Calculated properties

HSE predicts that Mo4Rh8Co3Ni (Cm) has a density of states within about 0.4 eV of the Fermi level of 0.423 states/eV per atom, a spin polarisation near the Fermi level of 18.16 % and a largest spin moment on one atom of 2.239 μB.
HSE predicts that MoNbSi2C4 (P3m1) (ordering with P3m1 symmetry, 20% of pairs unlike) has a density of states within about 0.4 eV of the Fermi level of 0.308 states/eV per atom.
optB88-vdW predicts that MoZr3Se6Te2 (P3m1) (at 4.5 GPa) has a density of states within about 0.4 eV of the Fermi level of 0.372 states/eV per atom.
LDA predicts that V2MoO8 (C2/m) (at 6 GPa) has a density of states within about 0.4 eV of the Fermi level of 0.164 states/eV per atom.